HSE06 hybrid DFT predicts that a (001)-oriented orthorhombic MgB2C2 surface in #58 (5.5 Å thin film) has a calculated smallest direct gap of 1.955 eV.

DFT (PBEsol) predicts that the (001) surface of IrSbTe in P213 (9.6 Å film) (remark: doubtful: the gap is so narrow that the bands may be crossed or inverted) has a calculated smallest direct gap of 0.363 eV.

HSEsol+SOC predicts that a sheet of Y2CBr2 in R-3m (1 layer) has a calculated smallest direct gap of 1.644 eV and a hole effective mass (harmonic mean over directions) of 0.675 m₀.

HISS+SOC gives rhombohedral NiBaF6 in #166 a calculated smallest direct gap of 5.051 eV.

HSEsol predicts that orthorhombic Bi2SSe2 in #62 has a calculated smallest direct gap of 1.585 eV.

HSE06 hybrid DFT predicts that a (100)-oriented tetragonal PtLi2F6 surface in #136 (7.0 Å thin film) has a calculated smallest direct gap of 0.359 eV.

HSEsol gives Hf2N2O in C2/m a calculated smallest direct gap of 3.342 eV.

HISS predicts that the (11-20) surface of Sr2CN2F2 in P-3m1 (6.0 Å film) has a calculated smallest direct gap of 3.952 eV.

DFT-LDA predicts that a (11-20)-oriented rhombohedral InZnAsSe surface in #160 (8.3 Å thin film) has a calculated smallest direct gap of 1.326 eV.

HISS gives a (010)-oriented film of CdGeN2 (thickness t ≈ 14 Å (ordered-cell indices), Zn substitution at the outermost Cd sites) a calculated smallest direct gap of 2.988 eV.

HSE06 hybrid DFT predicts that the (001) surface of AuCuSeS3 in P21/m (7.6 Å film) has a calculated smallest direct gap of 1.858 eV.

HSE06 hybrid DFT predicts that a (010)-oriented film of PdAg2F4 (thickness t ≈ 9 Å (ordered-cell indices), Cl substitution at the outermost F sites) has a calculated smallest direct gap of 3.087 eV.

HSE06+D3 gives a free-standing 2D crystal of rhombohedral Cr2Ta2O11 in #166 (1 layer thick) a calculated smallest direct gap of 3.261 eV and a hole effective mass (harmonic mean over directions) of 1.363 m₀.

HSE06+D3(BJ) predicts that a free-standing 2D crystal of monoclinic Zr3S2Se4 in #12 (3 ML) has a calculated smallest direct gap of 1.370 eV and a hole effective mass (harmonic mean over directions) of 0.210 m₀.

DFT (PBEsol) gives rhombohedral LuNaPo2 in #166 a calculated smallest direct gap of 1.302 eV.

r2SCAN meta-GGA predicts that a (100)-oriented Ruddlesden-Popper ZrBa2O4 surface in #139 (10.4 Å thin film) has a calculated smallest direct gap of 3.298 eV.